Simulation summary

formula	system	functional	remark	passivation reaction energy (negative if exothermic) exchanging atoms with N2 molecules and H2 molecules, Fermi level at mid-gap of amorphous InGaZn4O7 [eV]	passivation reaction energy (negative if exothermic) from NH3, releasing H2, Fermi level at mid-gap of amorphous InGaZn4O7 [eV]
O vacancy with added NH near the interface of amorphous Al2O3 on amorphous InGaZn4O7	0.2 Å into the amorphous Al2O3 from interface 1	hybrid DFT (HSE06)	one site in one model; a nearby site is lower; a lower state of another sort isn't counted; a lower structure may be missing; not checked against measurements	0.86	1.97